First-principles data

* CaMg4Au2 (space group P42/mnm), (201) surface: DFT-r2SCAN surface energy σ 0.9 J/m2
* TiP-type HfAs (space group P63/mmc), (10-11) surface: DFT-r2SCAN surface energy σ 1.4 J/m2
* hafnium zirconium nitride Hf₃ZrN (space group Cm, #8), (100) facet: DFT-r2SCAN surface energy σ 2.1 J/m2
* LiRu2Si (space group Fm-3m), (110) surface: DFT-r2SCAN surface energy σ 1.9 J/m2
* Li-Hg-Tl compound Li₂HgTl (space group P4/mmm, #123), (110) facet: r²SCAN+rVV10 surface energy σ 0.6 J/m2
* ZnCd₂Se₂S(132) (space group Imm2, #44): DFT-r2SCAN surface energy σ 0.4 J/m2
* Fe5B2 (space group C2/c), (31-1) surface: r²SCAN+rVV10 surface energy σ 3.0 J/m2
* C₆N₄(102̄) (space group P4₂/mnm, #136): DFT-r2SCAN surface energy σ 0.1 J/m2
* Sr2CaLa2Ti3O12 (space group P1), (111) surface: DFT-r2SCAN surface energy σ 1.1 J/m2
* CdAg₄Ge₂S₇(100) (space group Cc, #9): r²SCAN+rVV10 surface energy σ 0.5 J/m2
* magnesium aluminum tin arsenide MgAl₂SnAs₄ (space group I4̄2m, #121), (103) facet: r²SCAN+rVV10 surface energy σ 0.9 J/m2
* RbBiZnTe3 (space group Cmcm), (132) surface: DFT-r2SCAN surface energy σ 0.2 J/m2
* Sr-Ag-Al compound Sr₂Ag₁₂Al₅ (space group R3̄m, #166), (011̄1) facet: DFT-r2SCAN surface energy σ 1.0 J/m2
* CsAsF₄(111̄) (space group P2₁, #4): DFT-r2SCAN surface energy σ 0.1 J/m2
* Hf-Tc-Al compound Hf₂TcAl (space group Fm3̄m, #225), (111) facet: DFT-r2SCAN surface energy σ 2.1 J/m2
* lithium bismuth niobium oxide LiBi₄Nb₃O₁₄ (space group C2/c, #15), (112) facet: r²SCAN+rVV10 surface energy σ 0.9 J/m2
* Hf2TlC (space group P63/mmc), (0001) surface: DFT-r2SCAN surface energy σ 1.8 J/m2
* CoTi3S6 (space group R-3), (11-20) surface: DFT-r2SCAN surface energy σ 0.7 J/m2
* Mg-Ga-Al compound MgGaAl (space group Pnma, #62), (001) facet: DFT-r2SCAN surface energy σ 0.9 J/m2
* NiAs-type PdSb(101̄1): DFT-PBEsol surface energy σ 0.9 J/m2
* spinel Cr₂CdO₄(311): r²SCAN+U (remark: may be polar) surface energy σ 1.7 J/m2
* Cd4ZnTe5 (space group R3m), (11-23) surface: r²SCAN+rVV10 surface energy σ 0.4 J/m2
* As₂S₅(101) (space group P2₁/c, #14): r²SCAN+rVV10 surface energy σ 0.2 J/m2
* Mn-Rh-Zn compound MnRhZn₆ (space group Fm3̄m, #225), (211) facet: DFT-r2SCAN surface energy σ 1.3 J/m2